First-principles data

[PBEsol] Mg_4 on clean monoclinic HfO₂(-111), unreacted with the surface (remark: the same calculation in r2SCAN+rVV10 missed its lab check; the flat form isn't level): E_upright/heaped − E_flat = 0.21 eV
[LAK on r2SCAN geometries] amorphous indium-gallium oxide (2:1 In:Ga), O atom (bonded to 4 In; 3.52 Å from the defect) at an O vacancy (charge 0; the missing O was bonded to 2 In and 1 Ga; nearest metals In at 1.6 Å, Ga at 1.7 Å, In at 2.6 Å, In at 3.3 Å and In at 3.6 Å) (remark: such values missed their lab check; a learned potential made the glass): ¹⁷O quadrupolar coupling constant C_Q = -2.56 MHz
[RPBE] interfacial Ge in the Cu(111)/Si₃N₄(0001) coincidence interface (beta polymorph of Si₃N₄), one solute atom per 0.50 nm², matched at 9:1 surface cells, rotated by 0°, Si3N4 strained by -0.3% and -0.3% (remark: the same calculation in r2SCAN missed its lab check; an idealized interface, with no sites tried inside the Si3N4; the fracture surfaces are metastable; the conductor would break within itself first; holds only for this coverage, as the guest rebuilds the face; includes a transfer of charge that parted faces wouldn't have): free-surface minus interface segregation energy per solute atom (Rice-Wang, negative = embrittling), with the solute on the Si₃N₄ fracture surface = 0.03 eV
[optB86b-vdW on r2SCAN geometries] molybdenum mononitride (space group #62), beryllium dopant on a molybdenum site, rich limits set by the pure elements or spontaneous vacancies, ignoring other compounds (remark: not checked against measurements; the perfect host can distort, which makes this less sure): heat of solution of bulk beryllium at the Mo-rich limit = 0.42 eV, heat of solution of bulk beryllium at the N-rich limit = -0.65 eV
[r2SCAN] antiferrodistortive STO, gold dopant on a titanium site, net spin 1 μB at charge -2 and 0 μB at charge -3 (remark: one charge is never the lowest (negative U); depends on the cell's size; may include a distortion of the host itself): mass-weighted lattice relaxation ΔQ between the -2 and -3 charge states = 15.63 amu^½ Å, maximum ionic displacement between the -2 and -3 charge states = 0.93 angstrom
[r2SCAN-D4//ωB97X-D3(BJ)] gas-phase silylation Ir(cod)Cp + SiH4 → Ir(SiH3)(cod) + CpH, cod: 1,5-cyclooctadiene (remark: not checked against measurements): enthalpy of reaction at 298 K = 185.1 kJ mol⁻¹
[HSE06-D3(BJ)//r2SCAN+rVV10 with a ωB97M-V cluster correction] Si(111) with a monolayer of H (one on each outermost Si atom), etch step (*Si)GeH2Cl + H(g) → *Si• + GeH3Cl(g) (H• breaking the last Ge-Si back bond, from the Ge side), 1.15 nm² cell (remark: not checked against measurements): relative energy of the separated products (separated reactants = 0) = -0.66 eV, energy change on forming the adsorbed products from the separated reactants = -0.95 eV, E_des of the gaseous product = 0.29 eV
[B3LYP-D4/C-PCM] the first transition state in the aqueous cleavage of the Si-C bond of Si(CH3)(OH)2-CH3 (a cluster model of a low-k organosilicate) by HF, 3 further explicit waters, etchant at 1 mol/L, dissociative path; at this point: Si-C breaks and 3 H transfers: internuclear distance of the scissile Si–C bond to the leaving group = 2.047 angstrom, imaginary frequency magnitude = 574 cm⁻¹
[PBEsol on HSE06 geometries] wurtzite AlN (space group P63mc), B on Al's site next to interstitial N, charge +2, spin 1/2, about Cs symmetry, nucleus: N with 1 N at 1.41 Å and 3 Al at 1.94 to 2.21 Å, 1.41 Å from the atom with the most spin: ¹⁴N isotropic hyperfine coupling constant = 0.39 MHz, ¹⁴N anisotropic hyperfine constant b (A∥ = a + 2b) = 7.30 MHz, e²Qq/h (¹⁴N) = 5.12 MHz, spin density integrated over the atom's Voronoi cell = 0.130 electrons
[HSE06 ΔSCF on r2SCAN geometries] amorphous indium gallium zinc oxide with an atomic ratio of In:Ga:Zn = 5:1:6, hydroxyl's O at an O vacancy holding two H (charge +2) (remark: a learned potential made the glass; without the cell's charged background, about 0.2 eV higher per unit of positive charge; some sites include a lasting rearrangement of the glass): site-averaged O 1s CLS (7 sites, site BE minus mean O BE in the defect-free film) = 1.33 eV, O 1s chemical shift with respect to the average O 1s binding energy in the defect-free film, lowest of 7 sites = 0.88 eV, O 1s BE shift vs. the defect-free film's O mean (highest of 7 sites) = 1.75 eV
[r2SCAN+rVV10] SiO₂(101) (α-cristobalite, 4.9 single silanols/nm²), reaction O-AlCl2* + H2 → O-AlHCl* + HCl (co-reactant's ligand exchange; following O-H* + AlCl3 → O-AlCl2* + HCl; the grafted Al is bonded to one O and one OH of the surface), 1.63 nm² cell (remark: not checked against measurements): initial-state adsorption energy ΔE_ads (negative if energetically favourable) = -0.09 eV, ΔE from infinitely separated reactants to infinitely separated products = 1.68 eV, pre-desorption reaction energy E_rxn (vs. separated reactants) = 1.29 eV, energy of desorption of the volatile reaction product = 0.39 eV
[harmonic transition-state theory on optB88-vdW//rev-vdW-DF2] reaction Ti(CH₃)Cl₃* → Ti(CH₂)Cl₃* + H* on Al-terminated Al₃Ti(110) precovered with 5.7 C₂H₅ per nm², 1.4 nm² cell (remark: the same calculation in rev-vdW-DF2 missed its lab check on clean surfaces' barriers; the layer rearranges into a higher form than its reference, and a lower one may exist; a lower path may have been missed; may be too fast, as any rise to the separated fragments isn't counted): log10 of the reactive sticking coefficient at 300 °C, neglecting site blocking by the layer = -17.7
[optB88-vdW on rev-vdW-DF2 geometries] clean (110) facet of RuAl, ordered monolayer of the phosphonic acid C4H11O3P (R-PO(OH)2 → RPO3H* + ½ H2, R = butyl) (remark: this kind of calculation missed its lab check; r2SCAN+rVV10's magnetism here may be an artefact): molecular surface concentration (3.19 or 3.99, whichever has the lower energy per molecule) = 3.19 molecules/nm²
[HSE06] interstitial O near the interface of monoclinic HfO2(001) on amorphous SiO2, 5.2 Å into the amorphous SiO2 from interface 2, bonded to 1 O + 2 Si at charge +1, bonded to 2 Si at charge -2 (remark: one site in one model; one charge is only metastable; this method missed its lab check; includes rebonding): optical charge-transition level (+1 → 0) above E_V of m-HfO₂ = 3.51 eV, relaxation energy after the vertical transition from charge +1 to 0 = 3.73 eV, 1D configuration coordinate offset ΔQ, charge states +1/0 = 11.6 amu^½ Å
[r2SCAN ΔSCF] gallium(III) arsenide, beryllium–gallium defect pair (Be_Ga–Ga_As), charge +1, atom: As with 1 Be at 2.22 Å and 3 Ga at 2.47 to 2.52 Å, 2.2 Å from the defect (remark: such values missed their lab check; the ground state's spin is unsure; one k-point can split like atoms by about 0.3 eV): As 3d core-level shift (CLS) referenced to the ideal bulk crystal = 0.10 eV, initial-state term of ΔE_B(As 3d) (defective minus perfect crystal) = 0.14 eV, final-state relaxation contribution to the As 3d BE shift from the perfect-lattice value = -0.04 eV
[r2SCAN ΔSCF on r2SCAN+rVV10 geometries] bare Al(111), O atom (in C12H10Co2O6; bonded to C, and to 2 Al of the surface; one of 2 alike) of reacted dicobalt hexacarbonyl tert-butylacetylene (rearranged), coverage 0.91 per nm² (remark: its lab check passed, but had no case like this; other products may be lower): binding energy of the O 1s photoemission line (zero at the Fermi level, calibrated using one measured line) = 532.26 eV
[r2SCAN] Ni atom inserted into amorphous La₂Hf₂O₇, mean over cells' lowest sites (remark: not checked against measurements; a learned potential made the glass): triple donor level (2+/3+) above E_v = 0.62 eV, double donor level (1+/2+) above E_v = 1.91 eV, donor level (0/1+) above E_v = 2.66 eV, acceptor level (1-/0) above E_v = 3.64 eV
[r2SCAN+rVV10] Ag(111) surface carrying 4.6 adsorbed oxygen atoms per nm², with no termination before adsorption, removal of one surface atom as AgO(g), 0.86 nm² cell (remark: not checked against measurements; a rebuilt layer, which a real surface needn't reach; an upper bound): ΔE_removal at the most favorable site found, with any ligands drawn from the surface = 4.58 eV
[LC-ωPBE-D3(BJ)/SMD//B3LYP-D4 with no outer waters] the aqueous conversion of [Zr(C2H4NO2)(OH)2(H2O)3]⁺ (pentagonal bipyramidal, singlet, ligand bound by 1 amine N and 1 carboxyl O) to [Zr(C2H5NO2)(OH)3(H2O)2]⁺ (octahedral, singlet, ligand bound by 1 carboxyl O, protonated at amine N), balanced by liquid water; ligand, in any protonation state: glycinate (remark: not checked against measurements): change in standard Gibbs free energy at 25 °C = 0.4 kJ mol⁻¹
[PBEsol] titanium monosilicide (space group #62), randomly placed N atoms on Si sites, 6.2 per 100 lattice sites, or 12% of the Si sites (remark: many defects may have changed form on relaxing): shortest N–N distance = 2.86 angstrom, shortest N–Si distance = 2.76 angstrom, shortest N–Ti distance = 1.89 angstrom, shortest Si–Si distance = 2.33 angstrom, shortest Si–Ti distance = 2.42 angstrom, shortest Ti–Ti distance = 2.77 angstrom
[harmonic transition-state theory on optB88-vdW//rev-vdW-DF2] bond-breaking step CH₃CH₂I* → CH₂CH₂I* + hydrogen adatom on ruthenium (0001) with a preadsorbed CH₂CHCHCH₂ density of 2.0 nm⁻², 1.02 nm² cell (remark: the same calculation in rev-vdW-DF2 missed its lab check on clean surfaces' barriers; any barrier to entering the layer is left out; the saddle is mainly another motion than the bond's breaking; further bonds break past the saddle): log10 of the reactive sticking coefficient at 300 °C, neglecting site blocking by the layer = 0.0
[HSE06-D3(BJ)//r2SCAN+rVV10] Al₂O₃(1-102) (α phase) with a hydroxylated surface of 4.1 terminal and 4.1 bridging OH per square nanometre, etch step *Al + *OH + HCl(g) + H2O(g) → *Al-Cl + H2O(g) + H2O(g) (HCl turning OH into H2O, with H2O as the proton's relay), 1.22 nm² cell (remark: not checked against measurements; a better way to the gas may need less; no saddle was found; the barrier from the intact adsorbed state is unknown; the path is probably at a poor site): overall energy barrier (largest increase from any state to a subsequent one, including desorption) = 2.15 eV
[r2SCAN ΔSCF on r2SCAN+rVV10 geometries] hydroxylated bixbyite Y2O3(111), with 3.1 bridging OH per nm², Mo atom (in ClMoO2; bonded to 2 O and Cl, and to 2 O of the surface) of reacted MoO2Cl2 (split into ClMoO2 (on O and Y) and Cl (on Y)), coverage 0.52 per nm² (remark: not checked against measurements; other products may be lower; less sure, as electrons probably drifted into a level that the hole pulls down; less sure for a transition metal in a compound): Mo 3d5/2 CLS (reference: Mo bonded to 2 O and 2 Cl in MoO₂Cl₂ gas) = -3.58 eV, relaxation part of the Mo 3d5/2 XPS chemical shift relative to molybdenum bonded to 2 oxygen and 2 chlorine atoms in gas-phase MoO₂Cl₂ = -1.70 eV
[LAK on r2SCAN geometries] amorphous gallium-zinc oxide (5:1 Ga:Zn), O atom (neighbours Ga at 1.85 Å (which has 4 O), Ga at 1.94 Å (4 O), Ga at 2.05 Å (5 O); H at 2.25 Å; 2.25 Å from the defect) at interstitial H (charge -1; as H on metal; nearest metals Zn at 1.6 Å, Ga at 1.8 Å, Ga at 2.7 Å, Ga at 2.8 Å and Ga at 2.8 Å) (remark: such values missed their lab check; a learned potential made the glass; usually not the lowest form at this charge): ¹⁷O quadrupolar coupling constant C_Q = 5.86 MHz, η (EFG) = 0.21